Simulation summary

| crystal | system | functional | remark | mean Sm ECoN | mean Sm bond distance [Å] | mean net atomic charge of Sm from Bader analysis [e] | smallest samarium–samarium spacing [Å] | closest Sm-to-O-vacancy distance [Å] | mean change of the bond vectors well away from the dopants [Å] |
|---|---|---|---|---|---|---|---|---|---|
| unsupported (100) nanosheet comprising 6 cationic layers of orthorhombic Pca21-Hf0.5Zr0.5O2 | P along c, Hf and Zr in alternate planes, 1×2 periodicity, bare slab, doping 2 Sm_Hf and 1 V_O per 51 Å², dopant sites in the second cation plane from the face with the lower vacuum level before doping | r2SCAN+rVV10 | not checked against measurements | 5.9 | 2.300 | 2.10 | 3.61 | 1.99 | 0.02 |